First-principles data

formula, space group, method, remark, result
Ni2CuIn, P4/mmm, GGA-PBEsol, -, "single-crystal elastic constant C13 140.8 GPa; single-crystal elastic constant C33 214.3 GPa; single-crystal elastic constant C44 105.0 GPa; Hill-averaged Poisson ratio 0.311; polycrystalline longitudinal sound velocity 5.191 km/s; speed of sound (shear waves, polycrystal) 2.717 km/s"
Al1 Sn1 Ti2, "I-4m2, tetragonal", HSE06 hybrid DFT, -, "single-crystal elastic constant C13 50.85 GPa; single-crystal elastic constant C33 254.4 GPa; single-crystal elastic constant C44 68.42 GPa; Hill-averaged Poisson ratio 0.241; polycrystalline longitudinal sound velocity 6.269 km/s; speed of sound (shear waves, polycrystal) 3.661 km/s"
F6 Ru1 V1, "R-3, rhombohedral", GGA-PBEsol, -, single-crystal elastic constant C13 34.42 GPa; single-crystal elastic constant C33 94.67 GPa; single-crystal elastic constant C44 58.47 GPa; maximum local spin moment 1.368 μ_B; Hill-averaged Poisson ratio 0.141; polycrystalline longitudinal sound velocity 4.269 km/s
Ca1 Pb1 Se2, "R-3m, rhombohedral", GGA-PBEsol, -, "single-crystal elastic constant C13 40.13 GPa; single-crystal elastic constant C33 83.84 GPa; single-crystal elastic constant C44 43.86 GPa; Hill-averaged Poisson ratio 0.260; polycrystalline longitudinal sound velocity 3.866 km/s; speed of sound (shear waves, polycrystal) 2.202 km/s"
Ge1 Hg1 Li2 Te4, "I-42m, tetragonal", GGA-PBEsol, -, "single-crystal elastic constant C13 22.45 GPa; single-crystal elastic constant C33 33.45 GPa; single-crystal elastic constant C44 7.12 GPa; Hill-averaged Poisson ratio 0.358; polycrystalline longitudinal sound velocity 2.731 km/s; speed of sound (shear waves, polycrystal) 1.284 km/s"
In1 K1 Se2, "P-3m1, trigonal", rev-vdW-DF2, -, "single-crystal elastic constant C13 17.41 GPa; single-crystal elastic constant C33 72.01 GPa; single-crystal elastic constant C44 20.70 GPa; Hill-averaged Poisson ratio 0.265; polycrystalline longitudinal sound velocity 3.738 km/s; speed of sound (shear waves, polycrystal) 2.114 km/s"
LaYS2, R3m, GGA-PBEsol, -, single-crystal elastic constant C13 68.81 GPa; single-crystal elastic constant C33 157.7 GPa; single-crystal elastic constant C44 66.35 GPa; directionally averaged bare plasma frequency 2.634 eV; basal-plane Drude plasma energy ħω_p 2.898 eV; c-axis unscreened plasma energy 2.006 eV
Al1 Co2 Cu2, "I4/mmm, tetragonal", r2SCAN meta-GGA, doubtful: it relaxed to a cell whose proportions differ from the given one's by over 8%, single-crystal elastic constant C13 151.4 GPa; single-crystal elastic constant C33 160.7 GPa; single-crystal elastic constant C44 139.2 GPa; maximum local spin moment 1.597 μ_B; Hill-averaged Poisson ratio 0.330; polycrystalline longitudinal sound velocity 5.589 km/s
Ag1 La1 O1 Se1, "P4/nmm, tetragonal", vdW-DF2, -, "single-crystal elastic constant C13 39.80 GPa; single-crystal elastic constant C33 73.45 GPa; single-crystal elastic constant C44 22.02 GPa; Hill-averaged Poisson ratio 0.299; polycrystalline longitudinal sound velocity 3.896 km/s; speed of sound (shear waves, polycrystal) 2.084 km/s"
Ge1 H6 K2, "P-3m1, trigonal", GGA-PBEsol, -, "single-crystal elastic constant C13 8.74 GPa; single-crystal elastic constant C33 31.45 GPa; single-crystal elastic constant C44 11.76 GPa; Hill-averaged Poisson ratio 0.217; polycrystalline longitudinal sound velocity 4.164 km/s; speed of sound (shear waves, polycrystal) 2.503 km/s"
As4 Ga7 P3, "R3m, rhombohedral", GGA-PBEsol, -, single-crystal elastic constant C13 35.54 GPa; single-crystal elastic constant C33 156.2 GPa; single-crystal elastic constant C44 41.70 GPa; Hill-averaged Poisson ratio 0.242; HV (empirical estimate) 7.116 GPa; polycrystalline longitudinal sound velocity 5.341 km/s
TiSiC2, P3m1, DFT-LDA, -, "single-crystal elastic constant C13 144.4 GPa; single-crystal elastic constant C33 192.0 GPa; single-crystal elastic constant C44 73.35 GPa; Hill-averaged Poisson ratio 0.315; polycrystalline longitudinal sound velocity 8.918 km/s; speed of sound (shear waves, polycrystal) 4.635 km/s"
ZrIr2In, I4/mmm, GGA-PBEsol, -, single-crystal elastic constant C13 175.4 GPa; single-crystal elastic constant C33 327.5 GPa; single-crystal elastic constant C44 109.6 GPa; c-axis unscreened plasma energy 8.326 eV; c-axis resistivity–mean free path product 6.091 10⁻¹⁶ Ω m²; Hill-averaged Poisson ratio 0.308
As2 K1 Mg2 Rb1, "P4mm, tetragonal", GGA-PBEsol, -, "single-crystal elastic constant C13 15.48 GPa; single-crystal elastic constant C33 36.77 GPa; single-crystal elastic constant C44 12.59 GPa; Hill-averaged Poisson ratio 0.229; polycrystalline longitudinal sound velocity 3.944 km/s; speed of sound (shear waves, polycrystal) 2.339 km/s"
Mg1 O5 Zn4, "I-4, tetragonal", DFT-LDA, -, "single-crystal elastic constant C13 148.8 GPa; single-crystal elastic constant C33 178.8 GPa; single-crystal elastic constant C44 61.18 GPa; Hill-averaged Poisson ratio 0.399; polycrystalline longitudinal sound velocity 6.203 km/s; speed of sound (shear waves, polycrystal) 2.548 km/s"
Ga2 In2 S3 Se1, "P3m1, trigonal", DFT-LDA, -, single-crystal elastic constant C13 13.12 GPa; single-crystal elastic constant C33 40.76 GPa; single-crystal elastic constant C44 9.14 GPa; Hill-averaged Poisson ratio 0.270